Within DFT-PBEsol, Si at the Σ5 (310)[001] symmetric tilt grain boundary in bcc Mo (one solute atom per 0.78 nm²) (remark: the same calculation in r2SCAN missed its lab check) is found to have a segregation energy from a substitutional site in bulk Mo (negative if bound) (most stable site) of -0.48 eV.